Computed values

compound  symmetry  system  theory  remark  result
tetragonal Ba2Ag4SbAs3  P-4m2  -  r²SCAN+D3(BJ)-ATM  -  DOS within ~0.4 eV of E_F 0.300 states/eV per atom
trigonal CoSn8  P31m  -  SG4  -  DOS within ~0.4 eV of E_F 0.581 states/eV per atom
Hf2Ge  I4/mcm  Sr substituting for Hf, 1 in 16  vdW-DF3-opt2  -  DOS within ~0.4 eV of E_F 0.607 states/eV per atom
trigonal Ni3Au2CuSn6  P-31m  neutral Ni_Au, 36 atoms per supercell  BEEF-vdW  -  DOS within ~0.4 eV of E_F 0.444 states/eV per atom
tetragonal Ti2TaFe  P4/mmm  -  HSE  -  DOS within ~0.4 eV of E_F 0.567 states/eV per atom
rock-salt NbC  -  Sb_Nb, site fraction 1/16  r²SCAN+SOC  -  DOS within ~0.4 eV of E_F 0.339 states/eV per atom
tetragonal LaRh2P2  P4/nmm  -  GGA-PBEsol  doubtful: it relaxed to a cell whose proportions differ from the given one's by over 8%  DOS within ~0.4 eV of E_F 0.514 states/eV per atom
tetragonal Ca2MgAg3Al4  P-4m2  neutral V_Ag (5-fold site), 30 atoms per supercell  r²SCAN  -  DOS within ~0.4 eV of E_F 0.497 states/eV per atom
hexagonal Sc2Al  P63/mmc  -  r²SCAN  -  DOS within ~0.4 eV of E_F 1.022 states/eV per atom
Hf2Nb4C3  C2/m  -  HSE  -  DOS within ~0.4 eV of E_F 0.275 states/eV per atom; energy of mixing ΔE_mix (reference states: Nb2C and Hf2C, both in space group P-3m1) 3.743 meV per atom
monoclinic In3GaS4Te2  Cm  N_S (site 4 of 4), site fraction 1/12  HSE  -  DOS within ~0.4 eV of E_F 0.100 states/eV per atom
Nb6WRh  I4/mmm  neutral Nb vacancy (8-fold site), 32-atom cell  BEEF-vdW  -  DOS within ~0.4 eV of E_F 0.931 states/eV per atom